Calculated properties

crystal; space group; case; functional; remark; result
Cr1 Rh3; Pm-3m; Ti replacing Cr (Ti_Cr), substituted fraction x = 1/8; mTASK; -; "density of electronic states g(E) within roughly 0.4 eV on either side of the Fermi level 0.924 states/eV per atom; spin polarization near E_F 27.17 %; net magnetic moment of the simulation cell (spin only) 15.25 μ_B; largest atomic spin magnetic moment 3.452 μ_B"
Pt2 Rh1 Zn1 (100) surface; I4/mmm; 5.8 Å thick film; PBEsol; -; magnetic moment per atom 0.00 μB/atom
Ag3 Cu1 La4; P4/mmm; -; vdW-DF-C09; -; density of electronic states g(E) within roughly 0.2 eV on either side of the Fermi level 1.153 states/eV per atom
C4 V1 W1 Zr2; -; (11-20) film, ca. 8 Å thick, outermost zirconium exchanged for tantalum; HSE12s; doubtful: the cells may differ in a second way, such as a distortion that only some of them made, so their differences needn't come from the stated change; work function φ 4.12 eV
beryllium diphosphide; C2/c; Sc replacing Be (Sc_Be) (site 2 of 2), substituted fraction x = 1/8; vdW-DF3-opt1; doubtful: it includes the strain energy of another functional's geometry; substitution energy E_sub 1.05 eV
Br6 Cs2 Np1; Fm-3m; -; HSE06; not the ground state; largest atomic spin magnetic moment 3.198 μ_B
Ag1 S2; Fmmm; -; rVV10; -; volume 21.5 Å³ per atom
Ca3 Ni1 Pd1; P2_1/m; -; PBEsol; -; formation energy per atom -0.34 eV/atom
Mg2C3; Pnnm; (001) surface, 5.6 Å film; SCAN; doubtful: it includes the strain energy of another functional's geometry; E_surf 1.19 J m-2
Cd2 Hg1 S1 Se1 Te1; C2; -; Stillinger-Weber (force field); -; "Hill shear modulus 23.81 GPa; Young's modulus (Voigt–Reuss–Hill average) 61.73 GPa; highest zone-center phonon frequency of the computed cell 356.6 cm-1; energy of mixing ΔE_mix (reference states: Cd3SSeTe and Hg3SSeTe, both in space group Imm2) -9.160 meV/atom; Hill-averaged Poisson ratio 0.296; speed of sound (longitudinal, polycrystalline) 3.579 km/s"
C5 Nb2 Ti2 W1; R3m; Hf replacing Nb (Hf_Nb) (site 2 of 2), substituted fraction x = 1/8; PBEsol; doubtful: the cells may differ in a second way, such as a distortion that only some of them made, so their differences needn't come from the stated change; density of electronic states g(E) within roughly 0.4 eV on either side of the Fermi level 0.299 states/eV per atom
Pt4 Rh3 Ru2 (100) surface; C2/m; 21.8 Å thick film; HSE06; -; calculated electronic band gap 0.00 eV
Cd1 Sc6 Si1 Zn4; Cmmm; -; r2SCAN; -; volume 18.8 Å³ per atom
Ta2C; P-31m; (10-10) surface, 12.4 Å film; HSE06; -; work function φ 3.38 eV
Ca1 Co2 N1 Si2 (100) surface; I4/mmm; 3.7 Å thick film; r2SCAN; -; "density of electronic states g(E) within roughly 0.2 eV on either side of the Fermi level 0.482 states/eV per atom; largest atomic spin magnetic moment 1.248 μ_B"
Rh3 W1; C2/m; neutral vacant Rh site (Va_Rh) (site 2 of 3), 32-atom host supercell; SOGGA; -; density of electronic states g(E) within roughly 0.4 eV on either side of the Fermi level 0.755 states/eV per atom